Computed values

crystal; case; method; remark; ΔBE(In 3d) relative to the In mean in the defect-free film [eV]
In2O3 with an amorphous structure; "In atom (with a share of the trapped electrons; neighbours O at 2.06, 2.15, 2.28 and 2.52 Å; nearest metal In at 2.83 Å; 3.98 Å from the defect) at interstitial H (charge -1; as a hydroxyl; nearest metals In at 2.6 Å, In at 2.7 Å, In at 2.9 Å, In at 3.2 Å and In at 3.2 Å)"; HSE06 ΔSCF on r²SCAN geometries; "not checked against measurements; a learned potential made the glass; metals trap two of the electrons, and in HSE06 such forms are almost never as stable as charge +1; includes a lasting rearrangement of the glass; without the cell's charged background, about 0.2 eV higher per unit of positive charge"; -0.09
a-InGaZnO (In:Ga:Zn = 2:1:2); "In atom (with a share of the trapped electrons; neighbours O at 2.10, 2.14, 2.15 and 2.24 Å; nearest metal Zn at 2.85 Å; 4.5 Å from the defect) at interstitial H (charge -1; as a hydroxyl; nearest metals In at 2.6 Å, Zn at 2.6 Å, Zn at 2.6 Å, In at 2.7 Å and In at 2.8 Å)"; r²SCAN ΔSCF; "not checked against measurements; a learned potential made the glass; it may ionize in a larger cell; metals trap two of the electrons, and in HSE06 such forms are almost never as stable as charge +1; without the cell's charged background, about 0.2 eV higher per unit of positive charge"; -0.95
amorphous InGaO_x (In/Ga = 1/1); "In atom (with a share of the trapped electrons; neighbours O at 2.07, 2.17, 2.32 and 2.45 Å; nearest metal Ga at 2.96 Å; 1.64 Å from the defect) at an O vacancy (charge 0; the missing O was bonded to 3 In and 1 Ga; nearest metals In at 1.6 Å, In at 2.0 Å, Ga at 2.4 Å, In at 2.4 Å and In at 3.7 Å)"; HSE06 ΔSCF on r²SCAN geometries; "not checked against measurements; a learned potential made the glass"; -0.30
amorphous In-Zn oxide (In:Zn = 1:1); "In atom (with a share of the trapped electrons; neighbours O at 2.13, 2.17, 2.19 and 2.45 Å; nearest metal Zn at 2.73 Å; 1.84 Å from the defect) at an O vacancy (charge 0; the missing O was bonded to 2 In and 2 Zn; nearest metals Zn at 1.7 Å, In at 1.8 Å, In at 2.1 Å, Zn at 2.3 Å and Zn at 3.0 Å)"; LAK ΔSCF on r²SCAN geometries; "not checked against measurements; a learned potential made the glass"; -0.45